Simulation summary

DFT (r2SCAN) predicts that calcium indium phosphide (Ca₅In₂P₆) (#55) has a volume of 23 Å^3/atom.
DFT (r2SCAN) gives the Mg-Pd-Cu compound MgPdCu (#62) a volume of 14 Å^3/atom.
optB86b-vdW gives Re₄Sb₂Se₁₁ (#1) a volume of 25 Å^3/atom.
DFT (r2SCAN) gives PbY2ZrO6 (R3) a volume of 15 Å^3/atom.